Simulation summary

Formula, Space group, Theory, Result
WNiRh₂, #59, r2SCAN, ρλ product along the least favorable axis 19.5 ×10⁻¹⁶ Ω m²
ZrTiSnC, #186, r2SCAN, ρλ product along the least favorable axis 28.0 ×10⁻¹⁶ Ω m²
Ti₄Sb₂N, #139, r2SCAN, ρλ product along the least favorable axis 45.1 ×10⁻¹⁶ Ω m²; degree of transport spin polarisation 12 %
Ba2Zn2Bi3, Cmcm, r2SCAN+rVV10, ρλ product along the least favorable axis 402 ×10⁻¹⁶ Ω m²
CoRuIr₂O₈, #65, r2SCAN+U, ρλ product along the least favorable axis 349 ×10⁻¹⁶ Ω m²
Zr₄RuN₂, #63, r2SCAN, ρλ product along the least favorable axis 24.6 ×10⁻¹⁶ Ω m²
Mg₂Rh₃O₈, #12, r2SCAN, ρλ product along the least favorable axis 644 ×10⁻¹⁶ Ω m²
YMgNi₂Ge₂, #164, r2SCAN, ρλ product along the least favorable axis 17.7 ×10⁻¹⁶ Ω m²
SnSb3Se6, P21/m, r2SCAN+rVV10, ρλ product along the least favorable axis 173 ×10⁻¹⁶ Ω m²
NiGaS₂, #160, r2SCAN, ρλ product along the least favorable axis 56.3 ×10⁻¹⁶ Ω m²
Rh₂VSi, #139, r2SCAN, ρλ product along the least favorable axis 22.0 ×10⁻¹⁶ Ω m²
YScZn₆, #123, r2SCAN, ρλ product along the least favorable axis 13.7 ×10⁻¹⁶ Ω m²